{"compound": "SiO₂ (amorphous, surface OH: 4.1 nm⁻²)", "system": "band of the scissor of CH2 bonded to two C (2 modes per cell) at the reacting site after the step O-H* + SiMe3(NC4H8) → O-SiMe2(NC4H8)* + CH4, 1.5 nm² cell", "method": "r²SCAN+rVV10", "remark": "not checked against measurements; one small patch, and a learned potential made the glass; the product may have lower forms", "out-of-plane IR intensity per cell [km/mol]": 0.1}
{"compound": "amorphous InGaZnO4 with 6.9 OH per nm²", "system": "band of the umbrella of CH3 bonded to C (one mode per cell) at the reacting site before the step O-H* + O-ZnEt* → (O)2Zn* + C2H6 (earlier: ZnEt2 binds at O-H and loses Et as C2H6), 1.2 nm² cell", "method": "r²SCAN+rVV10", "remark": "not checked against measurements; one small patch, and a learned potential made the glass", "out-of-plane IR intensity per cell [km/mol]": 2.4}
{"compound": "β-Si3N4(0001) with 6.0 NH2 and 6.0 NH per nm²", "system": "band of the antisymmetric N-C stretch of CH3 bonded to N (2 modes per cell) at the reacting site after the step N-H* + SiMe2(NMe2)2 → N-SiMe(NMe2)2* + CH4, 1.5 nm² cell", "method": "rev-vdW-DF2", "remark": "not checked against measurements; the product may have lower forms", "out-of-plane IR intensity per cell [km/mol]": 33}
{"compound": "otherwise H-passivated Si(001)-(2×1) surface", "system": "band of the antisymmetric deformation of GeH3 bonded to Sn (mixed with the antisymmetric deformation of GeH3 bonded to Si; 2 modes per cell) at the reacting site after the step Ge2H6(g) → GeH3* + GeH3* (at the two atoms of one dimer (bare Si and bare Sn)), 2.4 nm² cell", "method": "r²SCAN+rVV10", "remark": "not checked against measurements; the product may have lower forms", "out-of-plane IR intensity per cell [km/mol]": 5.6}
{"compound": "clean Mo(110)", "system": "band of the skeletal bend at CH bonded to two C and three Mo (mixed with the symmetric Mo-C stretch of CH bonded to two C and three Mo; the 4th highest in wavenumber of 5 such; one mode per cell) at the reacting site after the step Pt(MeCp)Me3 → Pt(MeCp)Me2* + Me*, 1.1 nm² cell", "method": "PBEsol", "remark": "not checked against measurements; other bonds also changed, which the equation doesn't show; the product may have lower forms", "out-of-plane IR intensity per cell [km/mol]": 0.0}
{"compound": "hydroxylated monoclinic HfO2(-111), with 2.3 terminal OH and 2.3 bridging OH per nm²", "system": "band of the C-C stretch of CH3 bonded to C (one mode per cell) at the reacting site after the step O-H* + ZnEt2 → O-ZnEt* + C2H6, 1.3 nm² cell", "method": "r²SCAN+rVV10", "remark": "not checked against measurements; the product may have lower forms", "out-of-plane IR intensity per cell [km/mol]": 0.0}
{"compound": "Ge(100)-(2×1) with 0.5 ML SH and 0.5 ML H (one of each on every dimer, SH all on one side of the row)", "system": "band of the Ge-S stretch of SH bonded to Ge (2 modes per cell) at the reacting site before the step S-H* + HfCl4 → S-HfCl3* + HCl, 1.3 nm² cell", "method": "PBEsol", "remark": "not checked against measurements", "out-of-plane IR intensity per cell [km/mol]": 8.2}
{"compound": "clean Ru(0001)", "system": "band of the bend of CH bonded to two C and Ru (the 6th highest in wavenumber of 6 such; 2 modes per cell) at the reacting site before the step C5H5* + H* → CpH (earlier: CpH dissociates at a bond to H), 1.0 nm² cell", "method": "r²SCAN+rVV10", "remark": "not checked against measurements", "out-of-plane IR intensity per cell [km/mol]": 14}